We ran rMS-RPBEl on ZnGeO₃ ilmenite and found that its formation energy is -1.40 eV/atom.

When neutral Zn_Cd (site 3 of 5) in Zn₂Cd₅S₆Se (#160) (vs. pure elements, 42 atoms/cell) is calculated with r2SCAN+rVV10 (remark: doubtful: it includes the strain energy of another functional's geometry), the formation energy is -0.27 eV.